Simulation summary

formula; system; functional; remark; result
gaseous AsMe2(NEtMe); name: (ethylmethylamino)dimethylarsine; r2SCAN-D4//ωB97X-D3(BJ); not checked against measurements; "vertical ionization energy 7.62 eV; adiabatic ionisation energy 6.96 eV"
gaseous FeI2(CO)2; name: dicarbonyldiiodoiron; CCSD(T)//ωB97X-D3(BJ); "not checked against measurements; a ground state's spin is unsure; this method's vertical and adiabatic electronic energies are in an impossible order, so at least one is poor"; "vertical ionization energy 8.45 eV; IP_ad (cation rearranges during geometry optimization) 8.64 eV"
gaseous PdCl2(tmeda); name: dichloro(tetramethylethylenediamine)palladium; B2GP-PLYP-D3(BJ)//ωB97X-D3(BJ); not checked against measurements; "vertical ionization energy 8.07 eV; adiabatic ionisation energy 8.09 eV; vertical EA 0.31 eV; adiabatic electron affinity EA_ad 1.18 eV; anion vertical electron detachment energy (VEDE) 2.22 eV"
gaseous Ti(GeH3)(NMe2)3; name: tris(dimethylamido)(germyl)titanium; ωB97M-V//ωB97X-D3(BJ); not checked against measurements; "vertical ionization energy 7.99 eV; adiabatic ionisation energy 7.33 eV; vertical EA 0.00 eV; adiabatic electron affinity EA_ad 1.02 eV; anion vertical electron detachment energy (VEDE) 1.65 eV"
gaseous ZrCl3(NiPr2); name: trichloro(diisopropylamido)zirconium; r2SCAN-D4//ωB97X-D3(BJ); not checked against measurements; "vertical ionization energy 8.49 eV; adiabatic ionisation energy 8.01 eV; vertical EA 0.42 eV; adiabatic electron affinity EA_ad 0.99 eV; anion vertical electron detachment energy (VEDE) 1.49 eV"
gaseous BCl3(NMe3); name: trichloro(trimethylamine)boron; CCSD(T)//ωB97X-D3(BJ); not checked against measurements; "vertical ionization energy 10.28 eV; adiabatic ionization energy (AIE) with the cation as a loose complex of fragments 8.99 eV"
gaseous AsCl2(OiPr); name: dichloro(isopropoxy)arsine; PBE0-D3(BJ)//ωB97X-D3(BJ); not checked against measurements; "vertical ionization energy 10.29 eV; adiabatic electron affinity EA_ad 1.36 eV; anion vertical electron detachment energy (VEDE) 3.40 eV"
gaseous RuH(hfac)(CO)2; name: dicarbonyl(hexafluoroacetylacetonato)hydridoruthenium; PBE0-D3(BJ)//ωB97X-D3(BJ); not checked against measurements; "vertical ionization energy 9.30 eV; adiabatic ionisation energy 9.02 eV; vertical EA 1.53 eV; adiabatic electron affinity EA_ad 1.96 eV; anion vertical electron detachment energy (VEDE) 2.37 eV"